| compound | symmetry | case | theory | remark | average volume per atom [Å^3/atom] |
|---|---|---|---|---|---|
| orthorhombic Hf$_5$ZrC$_2$P$_2$ | Amm2 | - | DFT-HSE06 | - | 16.0 |
| orthorhombic Co$_9$Cu$_5$ | Amm2 | +2.4% biaxial strain in the (001) plane | MEAM (force field) | - | 11.8 |
| orthorhombic NiSeO$_3$ | Pnma | -1.5% biaxial strain in the (001) plane | DFT-HSE06 | not the ground state | 10.8 |
| orthorhombic Y$_2$Ni$_8$SiGe | Immm | - | PET-OMat-S (machine-learned potential) | - | 13.8 |
| orthorhombic CaYCo$_2$Ga | Imm2 | - | DFT-PBEsol | - | 17.8 |
| orthorhombic GeC | Imm2 | - | rev-vdW-DF2 | - | 15.9 |
| tetragonal SrCaMg$_2$Cu$_4$ | P4/mmm | +2% uniaxial strain along [100] | PET-OMAD-S (machine-learned potential) | - | 19.3 |
| tetragonal CaLuSeS | P4mm | - | SevenNet-0 (machine-learned potential) | - | 22.7 |
| rhombohedral CsIrS2 | #160 | - | DFT-HSE06 | - | 22.3 |
| trigonal Zr$_3$IrCo$_2$ | P$\bar{3}$m1 | - | DFT-PBEsol | not the ground state | 16.3 |
| hexagonal Xe | P6$_3$/mmc | -3.6% biaxial strain in the (0001) plane | HSE06+D3 | - | 68.2 |
| MoC | P63/mmc | - | DFT-PBEsol | - | 10.3 |